Relaxed structures from a DFT study of the reaction H2O → OH* + H* (dissociative adsorption) on bare RuO2(110)

They can include metastable forms and reference structures, such as a clean host or a free molecule. Learned potentials proposed many of the starting structures, and made any amorphous part.

A slab (H2O73Ru36, net moment 10 μB), relaxed in r2SCAN+rVV10 with the first 36 atoms held:
111
Lattice="11.253 0 0 -4.1649 10.4539 0 0 0 22.5" pbc="T T F"
O 0 0 6
O 8.683 1.742 6
O 6.114 3.484 6
O 3.544 5.227 6
O 0.975 6.969 6
O -1.594 8.711 6
O 2.367 0.725 7.229
Ru 4.341 0.871 7.229
Ru 9.967 0.871 7.229
O 6.316 1.017 7.229
O -0.202 2.467 7.229
Ru 1.772 2.613 7.229
Ru 7.398 2.613 7.229
O 3.746 2.759 7.229
O 8.481 4.21 7.229
Ru -0.797 4.356 7.229
Ru 4.829 4.356 7.229
O 1.177 4.501 7.229
O 5.911 5.952 7.229
Ru 2.26 6.098 7.229
Ru 7.886 6.098 7.229
O -1.392 6.244 7.229
O 3.342 7.694 7.229
Ru -0.31 7.84 7.229
Ru 5.316 7.84 7.229
O 7.29 7.986 7.229
O 0.773 9.436 7.229
Ru -2.879 9.582 7.229
Ru 2.747 9.582 7.229
O 4.721 9.728 7.229
O 0 0 8.457
O 8.683 1.742 8.457
O 6.114 3.484 8.457
O 3.544 5.227 8.457
O 0.975 6.969 8.457
O -1.594 8.711 8.457
O 4.336 0.867 9.101
O 1.769 2.609 9.102
O -0.799 4.349 9.101
O 7.881 6.092 9.103
O 5.312 7.835 9.102
O 2.744 9.577 9.104
Ru 3.054 1.738 10.328
Ru 0.484 3.479 10.328
Ru 9.17 5.222 10.321
Ru 6.59 6.972 10.331
Ru 4.037 8.702 10.333
Ru 1.458 10.452 10.322
O 1.972 0.141 10.386
O 6.706 1.593 10.372
Ru 8.68 1.736 10.416
O -0.598 1.883 10.386
O 4.136 3.333 10.375
Ru 6.11 3.48 10.415
O 8.085 3.625 10.385
O 1.566 5.076 10.376
Ru 3.54 5.22 10.418
O 5.514 5.37 10.388
O -1.002 6.819 10.371
Ru 0.971 6.964 10.415
O 2.948 7.109 10.389
O 7.681 8.562 10.37
Ru -1.599 8.706 10.416
O 0.376 8.853 10.386
O 5.112 10.303 10.373
Ru 7.085 10.449 10.418
O 7.888 6.102 11.549
O 4.339 0.871 11.569
O 1.77 2.61 11.569
O -0.797 4.352 11.569
O 5.332 7.858 11.587
O 2.747 9.587 11.553
O 8.672 1.721 12.343
O 6.099 3.456 12.343
O 3.528 5.2 12.346
O 0.95 6.944 12.343
O -1.613 8.692 12.344
O 7.076 10.432 12.345
Ru 4.328 0.861 13.422
Ru 1.762 2.597 13.421
Ru -0.8 4.338 13.422
Ru 7.885 6.079 13.397
Ru 2.73 9.573 13.402
O 5.931 5.936 13.537
O 3.317 7.705 13.524
Ru 5.293 7.815 13.474
O 2.366 0.728 13.61
O 6.292 0.986 13.627
O -0.197 2.465 13.611
O 3.72 2.734 13.64
O 8.491 4.212 13.596
Ru 4.831 4.342 13.646
O 1.164 4.467 13.641
Ru 2.244 6.096 13.645
O -1.412 6.21 13.626
O 7.27 7.937 13.64
O 0.77 9.445 13.597
O 4.684 9.694 13.612
Ru 9.952 0.846 13.663
Ru 7.395 2.596 13.664
Ru -0.325 7.831 13.664
Ru -2.894 9.561 13.667
O 8.68 1.732 14.781
O 6.119 3.487 14.772
O 3.593 5.3 14.795
O 0.973 6.975 14.771
O -1.603 8.704 14.787
O 7.069 10.423 14.782
H 4.485 6.665 15.561
O 4.992 7.52 15.589
H 5.805 7.358 16.083

A slab (H2O73Ru36, net moment 10 μB), relaxed in r2SCAN+rVV10 with the first 36 atoms held:
111
Lattice="11.253 0 0 -4.1649 10.4539 0 0 0 22.5" pbc="T T F"
O 0 0 6
O 8.683 1.742 6
O 6.114 3.484 6
O 3.544 5.227 6
O 0.975 6.969 6
O -1.594 8.711 6
O 2.367 0.725 7.229
Ru 4.341 0.871 7.229
Ru 9.967 0.871 7.229
O 6.316 1.017 7.229
O -0.202 2.467 7.229
Ru 1.772 2.613 7.229
Ru 7.398 2.613 7.229
O 3.746 2.759 7.229
O 8.481 4.21 7.229
Ru -0.797 4.356 7.229
Ru 4.829 4.356 7.229
O 1.177 4.501 7.229
O 5.911 5.952 7.229
Ru 2.26 6.098 7.229
Ru 7.886 6.098 7.229
O -1.392 6.244 7.229
O 3.342 7.694 7.229
Ru -0.31 7.84 7.229
Ru 5.316 7.84 7.229
O 7.29 7.986 7.229
O 0.773 9.436 7.229
Ru -2.879 9.582 7.229
Ru 2.747 9.582 7.229
O 4.721 9.728 7.229
O 0 0 8.457
O 8.683 1.742 8.457
O 6.114 3.484 8.457
O 3.544 5.227 8.457
O 0.975 6.969 8.457
O -1.594 8.711 8.457
O 4.336 0.867 9.1
O 1.769 2.608 9.102
O -0.799 4.349 9.101
O 7.881 6.092 9.104
O 5.313 7.834 9.102
O 2.743 9.576 9.103
Ru 3.054 1.737 10.328
Ru 0.484 3.479 10.327
Ru 9.17 5.222 10.322
Ru 6.59 6.971 10.333
Ru 4.038 8.702 10.331
Ru 1.458 10.451 10.321
O 1.971 0.141 10.386
O 6.706 1.592 10.371
Ru 8.68 1.736 10.417
O -0.599 1.883 10.385
O 4.136 3.333 10.376
Ru 6.111 3.479 10.415
O 8.085 3.625 10.386
O 1.566 5.076 10.375
Ru 3.539 5.22 10.418
O 5.514 5.37 10.389
O -1.002 6.819 10.371
Ru 0.972 6.964 10.415
O 2.948 7.109 10.387
O 7.68 8.562 10.372
Ru -1.599 8.706 10.417
O 0.376 8.852 10.385
O 5.112 10.304 10.371
Ru 7.085 10.449 10.418
O 2.75 9.586 11.549
O 4.338 0.87 11.569
O 1.77 2.61 11.569
O -0.797 4.353 11.569
O 7.889 6.1 11.553
O 5.327 7.861 11.587
O 8.672 1.719 12.345
O 6.1 3.454 12.342
O 3.525 5.202 12.346
O 0.954 6.945 12.343
O -1.61 8.693 12.344
O 7.073 10.434 12.345
Ru 4.326 0.862 13.422
Ru 1.761 2.598 13.421
Ru -0.801 4.339 13.422
Ru 7.883 6.079 13.402
Ru 2.729 9.575 13.397
O 5.931 5.933 13.525
O 3.32 7.707 13.538
Ru 5.302 7.809 13.473
O 2.363 0.729 13.613
O 6.291 0.986 13.626
O -0.198 2.466 13.609
O 3.72 2.735 13.639
O 8.49 4.211 13.599
Ru 4.833 4.341 13.644
O 1.163 4.467 13.641
Ru 2.246 6.095 13.647
O -1.412 6.21 13.626
O 7.273 7.939 13.612
O 0.771 9.446 13.597
O 4.684 9.691 13.639
Ru 9.954 0.849 13.666
Ru 7.395 2.596 13.664
Ru -0.324 7.83 13.664
Ru -2.897 9.558 13.664
O 8.68 1.731 14.785
O 6.12 3.485 14.772
O 3.593 5.299 14.794
O 0.975 6.975 14.774
O -1.603 8.704 14.78
O 7.067 10.424 14.784
H 4.534 6.641 15.568
O 5.142 7.425 15.59
H 4.698 8.124 16.085

A slab (H2O73Ru36, net moment 10.1 μB), relaxed in r2SCAN+rVV10 with the first 36 atoms held:
111
Lattice="11.253 0 0 -4.1649 10.4539 0 0 0 22.5" pbc="T T F"
O 0 0 6
O 8.683 1.742 6
O 6.114 3.484 6
O 3.544 5.227 6
O 0.975 6.969 6
O -1.594 8.711 6
O 2.367 0.725 7.229
Ru 4.341 0.871 7.229
Ru 9.967 0.871 7.229
O 6.316 1.017 7.229
O -0.202 2.467 7.229
Ru 1.772 2.613 7.229
Ru 7.398 2.613 7.229
O 3.746 2.759 7.229
O 8.481 4.21 7.229
Ru -0.797 4.356 7.229
Ru 4.829 4.356 7.229
O 1.177 4.501 7.229
O 5.911 5.952 7.229
Ru 2.26 6.098 7.229
Ru 7.886 6.098 7.229
O -1.392 6.244 7.229
O 3.342 7.694 7.229
Ru -0.31 7.84 7.229
Ru 5.316 7.84 7.229
O 7.29 7.986 7.229
O 0.773 9.436 7.229
Ru -2.879 9.582 7.229
Ru 2.747 9.582 7.229
O 4.721 9.728 7.229
O 0 0 8.457
O 8.683 1.742 8.457
O 6.114 3.484 8.457
O 3.544 5.227 8.457
O 0.975 6.969 8.457
O -1.594 8.711 8.457
O 4.344 0.872 9.1
O 1.772 2.617 9.104
O -0.796 4.358 9.103
O 7.89 6.099 9.104
O 5.316 7.843 9.1
O 2.748 9.584 9.101
Ru 5.628 0.002 10.326
Ru 3.059 1.743 10.32
Ru 0.479 3.492 10.334
Ru -2.072 5.222 10.334
Ru 6.602 6.971 10.32
Ru 4.033 8.713 10.326
Ru 0.002 0.002 10.416
O 1.976 0.147 10.375
O 6.71 1.599 10.383
Ru 8.684 1.744 10.419
O -0.595 1.89 10.378
O 4.141 3.341 10.381
Ru 6.115 3.487 10.417
O 8.09 3.631 10.378
O 1.569 5.084 10.385
Ru 3.545 5.229 10.416
O 5.519 5.375 10.376
O -0.997 6.823 10.385
Ru 0.977 6.972 10.417
O 2.951 7.117 10.379
O 7.685 8.568 10.381
Ru -1.594 8.713 10.416
O 0.38 8.86 10.379
O 5.116 10.31 10.383
O 4.343 0.871 11.566
O 1.77 2.614 11.552
O -0.805 4.344 11.595
O 7.887 6.096 11.553
O 5.316 7.842 11.566
O 2.748 9.585 11.566
O 0.007 0.006 12.343
O 8.69 1.751 12.345
O 6.117 3.493 12.343
O 3.554 5.236 12.344
O 0.981 6.978 12.344
O -1.591 8.724 12.343
Ru 4.35 0.873 13.418
Ru 1.782 2.609 13.401
Ru 7.879 6.105 13.401
Ru 5.316 7.848 13.418
Ru 2.753 9.591 13.418
Ru -0.791 4.365 13.482
O 2.385 0.745 13.617
O 6.311 1.005 13.61
O -0.172 2.486 13.612
O 3.74 2.741 13.608
O 8.487 4.245 13.61
O 1.191 4.477 13.586
O 5.924 5.976 13.617
O -1.42 6.248 13.587
O 3.355 7.722 13.619
O 7.277 7.973 13.608
O 0.793 9.459 13.619
O 4.712 9.719 13.61
Ru 9.977 0.881 13.662
Ru 7.405 2.626 13.663
Ru 4.834 4.357 13.666
Ru 2.268 6.101 13.651
Ru -0.311 7.85 13.651
Ru -2.881 9.588 13.665
O 0.002 0 14.783
O 8.692 1.754 14.773
O 6.114 3.486 14.784
O 3.545 5.225 14.779
O 0.96 6.949 14.78
O -1.596 8.712 14.779
O -0.653 4.576 15.633
H 0.297 4.586 15.824
H -0.922 5.492 15.801

A slab (H2O73Ru36, net moment 10 μB), relaxed in r2SCAN+rVV10 with the first 36 atoms held:
111
Lattice="11.253 0 0 -4.1649 10.4539 0 0 0 22.5" pbc="T T F"
O 0 0 6
O 8.683 1.742 6
O 6.114 3.484 6
O 3.544 5.227 6
O 0.975 6.969 6
O -1.594 8.711 6
O 2.367 0.725 7.229
Ru 4.341 0.871 7.229
Ru 9.968 0.871 7.229
O 6.316 1.017 7.229
O -0.202 2.468 7.229
Ru 1.772 2.613 7.229
Ru 7.398 2.613 7.229
O 3.746 2.759 7.229
O 8.481 4.21 7.229
Ru -0.797 4.356 7.229
Ru 4.829 4.356 7.229
O 1.177 4.501 7.229
O 5.911 5.952 7.229
Ru 2.26 6.098 7.229
Ru 7.886 6.098 7.229
O -1.392 6.244 7.229
O 3.342 7.694 7.229
Ru -0.31 7.84 7.229
Ru 5.316 7.84 7.229
O 7.29 7.986 7.229
O 0.773 9.436 7.229
Ru -2.879 9.582 7.229
Ru 2.747 9.582 7.229
O 4.721 9.728 7.229
O 0 0 8.457
O 8.683 1.742 8.457
O 6.114 3.484 8.457
O 3.544 5.227 8.457
O 0.975 6.969 8.457
O -1.594 8.711 8.457
O 4.347 0.875 9.101
O 1.776 2.619 9.105
O -0.793 4.361 9.102
O 7.891 6.104 9.103
O 5.318 7.847 9.101
O 2.75 9.587 9.102
Ru 5.63 0.004 10.328
Ru 3.061 1.744 10.322
Ru 0.482 3.494 10.333
Ru -2.072 5.224 10.331
Ru 6.602 6.974 10.321
Ru 4.034 8.716 10.328
Ru 0.004 0.006 10.416
O 1.978 0.149 10.372
O 6.712 1.601 10.386
Ru 8.687 1.747 10.419
O -0.593 1.892 10.373
O 4.143 3.343 10.386
Ru 6.118 3.49 10.416
O 8.091 3.634 10.371
O 1.571 5.087 10.389
Ru 3.548 5.232 10.415
O 5.521 5.377 10.371
O -0.995 6.826 10.388
Ru 0.979 6.976 10.418
O 2.953 7.12 10.376
O 7.687 8.57 10.385
Ru -1.591 8.716 10.415
O 0.383 8.863 10.375
O 5.117 10.313 10.386
O 7.884 6.094 11.55
O 4.345 0.871 11.569
O 1.772 2.61 11.553
O -0.813 4.337 11.587
O 5.316 7.843 11.569
O 2.749 9.586 11.569
O 0.012 0.021 12.343
O 8.696 1.764 12.345
O 6.132 3.504 12.344
O 3.569 5.251 12.343
O 0.992 6.996 12.346
O -1.58 8.74 12.343
Ru 4.356 0.88 13.423
Ru 1.789 2.623 13.402
Ru 7.888 6.118 13.397
Ru 5.319 7.858 13.422
Ru 2.758 9.599 13.421
Ru -0.774 4.38 13.474
O 1.202 4.49 13.524
O -1.412 6.26 13.537
O 2.392 0.756 13.626
O 6.319 1.014 13.609
O -0.165 2.502 13.611
O 3.749 2.75 13.598
O 8.502 4.259 13.64
O 5.932 5.987 13.626
Ru 2.274 6.1 13.645
O 3.354 7.729 13.64
Ru -0.312 7.854 13.647
O 7.281 7.985 13.595
O 0.799 9.462 13.64
O 4.716 9.731 13.611
Ru 9.985 0.896 13.664
Ru 7.414 2.635 13.667
Ru 4.845 4.365 13.664
Ru -2.876 9.6 13.663
O 0.003 0.01 14.781
O 8.703 1.772 14.783
O 6.124 3.492 14.787
O 3.547 5.222 14.77
O 0.926 6.896 14.795
O -1.601 8.707 14.773
O -0.473 4.674 15.589
H 0.032 5.53 15.563
H -1.285 4.831 16.085

A slab (H2O73Ru36, net moment 9.2 μB), relaxed in r2SCAN+rVV10 with the first 36 atoms held:
111
Lattice="11.253 0 0 -4.1649 10.4539 0 0 0 22.5" pbc="T T F"
O 0 0 6
O 8.683 1.742 6
O 6.114 3.484 6
O 3.544 5.227 6
O 0.975 6.969 6
O -1.594 8.711 6
O 2.367 0.725 7.229
Ru 4.341 0.871 7.229
Ru 9.967 0.871 7.229
O 6.316 1.017 7.229
O -0.202 2.467 7.229
Ru 1.772 2.613 7.229
Ru 7.398 2.613 7.229
O 3.746 2.759 7.229
O 8.481 4.21 7.229
Ru -0.797 4.356 7.229
Ru 4.829 4.356 7.229
O 1.177 4.501 7.229
O 5.911 5.952 7.229
Ru 2.26 6.098 7.229
Ru 7.886 6.098 7.229
O -1.392 6.244 7.229
O 3.342 7.694 7.229
Ru -0.31 7.84 7.229
Ru 5.316 7.84 7.229
O 7.29 7.986 7.229
O 0.773 9.436 7.229
Ru -2.879 9.582 7.229
Ru 2.747 9.582 7.229
O 4.721 9.728 7.229
O 0 0 8.457
O 8.683 1.742 8.457
O 6.114 3.484 8.457
O 3.544 5.227 8.457
O 0.975 6.969 8.457
O -1.594 8.711 8.457
O 4.343 0.879 9.104
O 1.777 2.62 9.103
O -0.791 4.359 9.103
O 7.885 6.101 9.101
O 5.316 7.84 9.103
O 2.75 9.583 9.101
Ru 5.629 0.002 10.321
Ru 3.044 1.758 10.338
Ru 0.506 3.478 10.336
Ru -2.082 5.229 10.32
Ru 6.601 6.97 10.329
Ru 4.032 8.712 10.329
Ru 0.002 0.003 10.413
O 1.974 0.153 10.369
O 6.716 1.597 10.384
Ru 8.691 1.743 10.413
O -0.588 1.889 10.367
O 4.141 3.343 10.392
Ru 6.119 3.485 10.415
O 8.093 3.63 10.373
O 1.573 5.084 10.391
Ru 3.547 5.231 10.427
O 5.523 5.373 10.382
O -1.001 6.828 10.383
Ru 0.974 6.974 10.413
O 2.948 7.12 10.382
O 7.682 8.568 10.378
Ru -1.597 8.718 10.412
O 0.378 8.862 10.373
O 5.117 10.308 10.378
O -0.8 4.351 11.548
O 4.345 0.873 11.551
O 1.762 2.605 11.606
O 7.884 6.097 11.571
O 5.317 7.841 11.571
O 2.747 9.582 11.571
O 0.008 0.016 12.34
O 8.715 1.745 12.339
O 6.152 3.485 12.348
O 3.564 5.255 12.346
O 0.964 7.004 12.345
O -1.605 8.735 12.335
Ru 4.353 0.886 13.396
Ru -0.784 4.375 13.392
Ru 7.889 6.107 13.426
Ru 5.324 7.85 13.423
Ru 2.755 9.589 13.426
O 3.776 2.764 13.533
O 1.166 4.536 13.522
O 2.406 0.748 13.598
O 6.317 1.004 13.604
Ru 1.797 2.638 13.564
O 8.517 4.235 13.628
Ru 4.867 4.343 13.599
O 5.918 5.972 13.626
Ru 2.235 6.128 13.596
O -1.406 6.24 13.594
O 3.359 7.709 13.628
O 7.278 7.978 13.625
O 0.786 9.475 13.618
O 4.719 9.714 13.618
Ru 9.987 0.884 13.672
O -0.18 2.513 13.653
Ru 7.436 2.606 13.675
Ru -0.329 7.871 13.672
Ru -2.872 9.605 13.665
O 6.161 3.461 14.747
O 0.935 7.002 14.746
O 0.016 0.021 14.796
O 8.707 1.727 14.806
O -1.615 8.725 14.799
O 3.504 5.168 14.894
H 3.048 4.494 15.436
O 1.977 2.792 15.485
H 1.144 2.62 15.94

A slab (H2O73Ru36, net moment 9.1 μB), relaxed in r2SCAN+rVV10 with the first 36 atoms held:
111
Lattice="11.253 0 0 -4.1649 10.4539 0 0 0 22.5" pbc="T T F"
O 0 0 6
O 8.683 1.742 6
O 6.114 3.484 6
O 3.544 5.227 6
O 0.975 6.969 6
O -1.594 8.711 6
O 2.367 0.725 7.229
Ru 4.341 0.871 7.229
Ru 9.968 0.871 7.229
O 6.316 1.017 7.229
O -0.202 2.468 7.229
Ru 1.772 2.613 7.229
Ru 7.398 2.613 7.229
O 3.746 2.759 7.229
O 8.481 4.21 7.229
Ru -0.797 4.356 7.229
Ru 4.829 4.356 7.229
O 1.177 4.501 7.229
O 5.911 5.952 7.229
Ru 2.26 6.098 7.229
Ru 7.886 6.098 7.229
O -1.392 6.244 7.229
O 3.342 7.694 7.229
Ru -0.31 7.84 7.229
Ru 5.316 7.84 7.229
O 7.29 7.986 7.229
O 0.773 9.436 7.229
Ru -2.879 9.582 7.229
Ru 2.747 9.582 7.229
O 4.721 9.728 7.229
O 0 0 8.457
O 8.683 1.742 8.457
O 6.114 3.484 8.457
O 3.544 5.227 8.457
O 0.975 6.969 8.457
O -1.594 8.711 8.457
O 4.343 0.878 9.104
O 1.776 2.62 9.103
O -0.79 4.36 9.104
O 7.885 6.101 9.101
O 5.316 7.84 9.103
O 2.75 9.582 9.101
Ru 5.629 0 10.321
Ru 3.044 1.757 10.336
Ru 0.506 3.478 10.338
Ru -2.081 5.23 10.321
Ru 6.602 6.97 10.329
Ru 4.032 8.712 10.329
Ru 0.002 0.002 10.413
O 1.973 0.152 10.368
O 6.714 1.597 10.382
Ru 8.69 1.742 10.412
O -0.588 1.89 10.369
O 4.141 3.342 10.39
Ru 6.119 3.485 10.413
O 8.093 3.63 10.373
O 1.574 5.083 10.392
Ru 3.547 5.231 10.428
O 5.523 5.374 10.382
O -1.002 6.829 10.383
Ru 0.973 6.974 10.414
O 2.948 7.119 10.383
O 7.683 8.568 10.378
Ru -1.597 8.718 10.413
O 0.378 8.861 10.373
O 5.116 10.307 10.378
O 4.339 0.867 11.548
O 1.769 2.602 11.607
O -0.797 4.36 11.551
O 7.885 6.099 11.571
O 5.317 7.841 11.571
O 2.747 9.581 11.571
O 0.011 0.011 12.34
O 8.709 1.74 12.336
O 6.15 3.486 12.345
O 3.562 5.255 12.347
O 0.961 7.003 12.348
O -1.605 8.74 12.339
Ru 4.354 0.89 13.392
Ru -0.788 4.37 13.396
Ru 7.889 6.107 13.427
Ru 5.322 7.849 13.423
Ru 2.753 9.589 13.426
O 3.783 2.762 13.524
O 1.17 4.53 13.536
O 6.317 1.003 13.594
O -0.196 2.51 13.596
Ru 1.785 2.645 13.566
O 8.512 4.235 13.616
Ru 4.867 4.343 13.596
O 5.919 5.972 13.626
Ru 2.232 6.128 13.598
O -1.405 6.239 13.606
O 3.357 7.708 13.624
O 7.277 7.978 13.619
O 0.782 9.479 13.627
O 4.717 9.712 13.625
O 2.4 0.761 13.65
Ru 9.986 0.885 13.665
Ru 7.434 2.607 13.67
Ru -0.331 7.871 13.675
Ru -2.876 9.604 13.671
O 6.161 3.46 14.748
O 0.936 7.005 14.749
O 0.015 0.023 14.798
O 8.703 1.728 14.796
O -1.618 8.726 14.804
O 3.508 5.173 14.892
H 3.059 4.509 15.45
O 1.857 2.855 15.486
H 1.947 2.007 15.938
